## ScHf6N8 (space group Fm-3m), neutral Sc-on-Hf antisite, 30-atom cell
rev-vdW-DF2 results
mean density of states in a window of roughly ±0.4 eV centred on E$_F$: 0.147 states/eV per atom

## CuAgHgSiSe2Te2 (space group Aem2)
MACE-MPA-0+D3(BJ) (machine-learned potential) results
Voigt–Reuss–Hill shear modulus: 13.37 GPa
polycrystalline Young's modulus (Hill): 36.78 GPa
maximum zone-centre phonon frequency ω$_{max}$ of the modelled cell: 359.2 cm^-1
Hill-averaged Poisson ratio: 0.376
longitudinal sound velocity v$_l$ (polycrystalline): 3.244 km/s
transverse wave speed c$_T$ in a polycrystalline solid: 1.448 km/s